HfAu (P4/nmm): theory against experiment

Lattice constant a. Experiment gives 3.46 Å (TiCu type (B11)). Calculations give 3.474 Å with PBE+D3, 3.5 Å with r²SCAN-L, 3.457 Å with AM05, 3.481 Å with vdW-DF3-opt2, 3.485 Å with rev-vdW-DF2, 3.479 Å with r²SCAN0, 3.436 Å with DFT (LDA), 3.484 Å with r²SCANh, 3.462 Å with DFT-PBEsol, 3.485 Å with DFT-r2SCAN, 3.486 Å with PBE0, 3.475 Å with r²SCAN+rVV10, 3.51 Å with DFT-PBE and 3.441 Å with DFT-HSE06.